Calculated properties

NaInTeSe in Cc | r2SCAN+rVV10 shifted to the HSE06 gap | n at 589 nm along the indicatrix axis 5° from the crystallographic c axis 2.64 | index of refraction at 589 nm approximately perpendicular to the bc-plane 2.75 | refractive index nb at 589 nm 2.83
Zr2AgAl3 in R-3m | r2SCAN | shortest Ag–Al distance 2.64 angstrom | shortest Zr–Al distance 3.11 angstrom
Ir₃Zr₅Y₂ in Cmc2₁, #36 | r2SCAN | density of states at the Fermi level with spin-orbit coupling 0.91 per eV per atom | cohesive energy with SOC 6.22 eV/atom
YSeS in Immm, #71 | HSE06 | computed E_gap 1.2 eV